DFT results

According to r2SCAN with HSE06 band edges, Mg on the In site (MgIn) in ordered In0.5Ga1.5O3 (#2) (at the allowed chemical potentials that minimize its formation energy) (remark: further charges may be stable) has an energy of defect formation with the Fermi level at the gap centre of 1.31 eV.
According to r2SCAN with HSE06 band edges, O on the F site (OF) in titanite-type AlCaSiO4F (at the allowed chemical potentials that minimize its formation energy) has an energy of defect formation with the Fermi level at the gap centre of -0.24 eV.
At the r2SCAN meta-GGA level, Rh5Mg2GeB2 (#127) shows a CIELAB a* (+ red, − green) of -1.
According to r2SCAN meta-GGA, Ga3Ir2La (#63) has an Ir quadrupolar coupling constant CQ (absolute value) of 318 MHz and a highest Ir NQR frequency of 167 MHz.